First-principles data

LaNiSiN (P4/nmm), P(N) center, sublattice concentration 1/8
functional: HSE06
ΔE_sub: 1.45 eV

CaP₄ (P2₁/c), V(P)⁰ center (3-fold site), 30-atom simulation cell, Ca-rich chemical potentials
functional: LDA
remark: doubtful: it includes the strain energy of another functional's geometry
E_form: 1.41 eV

V₃Ir (Fm-3m), Vac(V)⁰ center (next to 8 V), 32 atoms/cell
functional: PBEsol
mean density of states in a window of roughly ±0.4 eV centred on EF: 0.785 states/eV per atom

Zn2Cl3Br (Pmm2), Al substituting for Zn (next to 2 Br and 2 Cl), 1 in 8
functional: PBEsol+D3(BJ)
remark: doubtful: it includes the strain energy of another functional's geometry
ΔE_sub: 1.22 eV

Cd₅HgTe₆ (100) surface (C2), 13.8 Å slab
functional: MACE-MPA-0 (machine-learned potential)
surface formation energy: 0.17 J/m2

NiB (Cmcm), O substituting for B, 25% O
functional: PBEsol
mean density of states in a window of roughly ±0.4 eV centred on EF: 0.496 states/eV per atom

ordered Hf₀.₂₅Zr₀.₇₅IrSn (Pm)
functional: LDA
remark: doubtful: it includes the strain energy of another functional's geometry
alloy formation enthalpy from the Pnma parent compounds HfIrSn and ZrIrSn: 0.402 meV atom⁻¹

SrBe₂N₂ (100) surface (I4/mcm), 11.2 Å slab
functional: HSE06
E_vac − E_VBM: 5.29 eV

TaNb₂WMo₄ (P2/m)
functional: PBEsol
formation energy from the elements: -0.09 eV/atom

La₂CuGa₄Al₃ (P-4m2), V(La)⁰ center, 30-atom supercell, referenced to the pure elements
functional: PBEsol
E_form: 3.73 eV

Nb₂CSb (11-20) surface (R-3m), 6.5 Å slab
functional: r²SCAN+SOC
mean density of states in a window of roughly ±0.2 eV centred on EF: 0.745 states/eV per atom

ZrRuI6 (P31m), Y substituting for Zr, 1 in 6
functional: r²SCAN+rVV10
remark: doubtful: it includes the strain energy of another functional's geometry
ΔE_sub: -0.70 eV

Zr8ZnN4 (P-1)
functional: r2SCAN
a: 3.293 Å
b-axis lattice constant: 8.164 Å
c: 8.165 Å

TaRhSi (Pnma), Ta-site vanadium, sublattice concentration 1/8
functional: r²SCAN+SOC
remark: doubtful: it includes the strain energy of another functional's geometry
ΔE_sub: 0.61 eV

ScTi2N3 (Immm), (010) surface, 4.3 Å film
functional: r2SCAN
surface formation energy: 1.49 J/m2

SrAu₆Ge (10-10) surface (R-3m), 9.9 Å slab
functional: PET-MAD-S 1.6 (machine-learned potential)
surface formation energy: 0.54 J/m2

Cs₂TcBr₆ (110) surface (Fm-3m), 7.4 Å slab
functional: r2SCAN
work function: 5.50 eV

MgHf₂O₅ (001) surface (Cmcm), 10.4 Å slab
functional: PBEsol
electron affinity (EA): 1.80 eV

ordered CuCNTe₀.₂₅Se₀.₂₅S₀.₅ (Cm)
functional: mTASK
theoretical E_gap: 2.82 eV

ordered Mg₂Sn₀.₅Si₀.₅O₄ (C2/m), V(O)⁰ center (next to 3 Mg and 1 Si), 28 atoms/cell
functional: HSE06
theoretical largest energy gap near the Fermi level: 2.379 eV
theoretical gap between the highest occupied and lowest unoccupied levels: 1.797 eV

NbNiAs (001) surface (Pnma), 10.8 Å slab
functional: SG4
mean density of states in a window of roughly ±0.2 eV centred on EF: 0.591 states/eV per atom

IrB (P63/mmc), neutral B vacancy, 32-atom cell
functional: r2SCAN
average outward displacement of the defect's nearest neighbors: -0.326 Å
greatest distance moved by any host atom: 0.326 Å

Ba₃Au₂Ge₄, (001) thin film, film thickness ~9 Å, plane indexed on the ordered lattice, Sr replacing the outermost Ba atoms
functional: HSE06
work function: 3.61 eV

Mg₂Zn₅Te₇ (Imm2), V(Zn)⁰ center (site 2 of 3), 28-atom supercell, referenced to the pure elements
functional: PET-OMat-S+D3(BJ) (machine-learned potential)
E_form: 2.13 eV

MnCo₃Al₂ (101) surface (P4/mmm), 8.0 Å slab
functional: PBEsol
net magnetic moment μ: 0.81 Bohr magnetons per atom

CoAu₅In₂ (Pm)
functional: r2SCAN
mean density of states in a window of roughly ±0.4 eV centred on EF: 0.338 states/eV per atom
spin polarization P close to the Fermi level: -14.51 %
highest spin magnetic moment among all atomic sites: 1.948 μB

Hf2GaN (P63/mmc)
functional: PBEsol
bulk modulus K: 171 GPa

GdZnAsO (P4/nmm)
functional: HSEsol
highest spin magnetic moment among all atomic sites: 6.856 μB

Al₃B₂P₄As (Cm)
functional: r²SCAN+D3(BJ)
remark: doubtful
mh* (harmonic average over directions): 0.338 m₀

CaRu6P4 (P-6m2), Se substituting for P (9-fold site), 1 in 12
functional: r²SCAN+rVV10
mean density of states in a window of roughly ±0.4 eV centred on EF: 0.495 states/eV per atom

Sr₃In₇Ga₄ (P-1), V(In)⁰ center (4-fold site), 28-atom supercell, referenced to the pure elements
functional: r2SCAN
E_form: 0.56 eV

HfZrBi (010) surface (Pnma), 7.8 Å slab
functional: BLYP
remark: doubtful: it includes the strain energy of another functional's geometry
surface formation energy: 1.01 J/m2